compound; space group; functional; density of states within about 0.2 eV of the Fermi level [states/eV per atom]; spin polarisation near the Fermi level [%]; largest spin moment on one atom [μB]
W2CoAl5; P4/mmm; LAK; 0.261; -63.12; 1.840